Within HISS+SOC, a (110) slab of GaAlSb2 (gallium aluminum antimonide) (I-42d) (film 13.0 angstroms in thickness) is found to have a theoretical lowest direct band-gap energy E_dir of 1.654 eV.
A neutral Xe interstitial in Zr2S3 (P-31c) (40-atom cell, S-rich) was studied in DFT-PBEsol, where its defect formation enthalpy ΔH_f equals 5.34 eV.
Hg2Zn6Se5STe2 (P1) (two widely spaced dopants) was studied in r²SCAN+SOC, where its theoretical largest eigenvalue gap in the neighborhood of the Fermi level equals 0.501 eV and its theoretical HOMO-LUMO gap equals 0.501 eV.
Within DFT-PBEsol, Na2ThP2 (sodium thorium phosphide) (P-3m1) is found to have a formation energy of -0.84 eV per atom.
Within DFT-HSE06, Rb4OBr2 (I4/mmm) is found to have a formation energy of -1.50 eV per atom.
A (100) slab of YSc2N3 (yttrium scandium nitride) (P4/nmm) (film 8.2 angstroms in thickness) was studied in MS-PBEl, where its ionization potential equals 2.59 eV.
S substituting for As (site 3 of 4) in In3Al3N2As4 (P3m1) (1 in 12) was studied in DFT-PBEsol, where its substitution energy equals -0.93 eV.
Within DFT-HSE06, a (100) slab of Zr-Ti-Nb compound ZrTi2Nb6 (C2/m) (film 9.6 angstroms in thickness) is found to have a vacuum work function of 3.53 eV.
the NaSr3Sb2H (100) surface (Immm) (film 11.8 angstroms in thickness) was studied in DFT-PBEsol, where its vacuum work function equals 3.29 eV.
Within DFT-PBEsol, neutral antisite Ca on the Mg sublattice (Ca_Mg) (4-fold site) in CaMg2Al2N4 (calcium magnesium aluminum nitride) (Cm) (27 atoms per supercell, pure elements as reference) is found to have a defect formation enthalpy ΔH_f of 0.63 eV.
Within MACE-MPA-0 (machine-learned potential), Zr3Ti3CoS2 (P-62m) is found to have an incompressibility of 152 GPa.
A (110) slab of V-W-Mn compound V4W3Mn (P4/mmm) (film 10.6 angstroms in thickness) was studied in DFT-r2SCAN, where its density of states N(E) averaged over approximately E_F ± 0.2 eV equals 0.790 states/eV per atom.
Neutral interstitial Se (Se_i) in ZrSe2Br2 (C2/m) (30 atoms per supercell) was studied in GW (G0W0 from r²SCAN), where its theoretical largest eigenvalue gap in the neighborhood of the Fermi level equals 2.035 eV and its theoretical HOMO-LUMO gap equals 2.035 eV.
Within PET-OMat-S (machine-learned potential), Ta2MoW2CrN6 (C2/m) is found to have a volume per atom of 10.1 Å^3/atom.
A (010) slab of Sc3GaN4 (scandium gallium nitride) (C2/m) (film 7.8 angstroms in thickness) was studied in optB88-vdW (remark: doubtful: it includes the strain energy of another functional's geometry), where its surface energy σ equals 2.88 J/m2.
Neutral interstitial S (S_i) in MgScS2 (magnesium scandium sulfide) (R-3m) (28 atoms per supercell) was studied in optB86b-vdW, where its density of states N(E) averaged over approximately E_F ± 0.4 eV equals 0.355 states/eV per atom.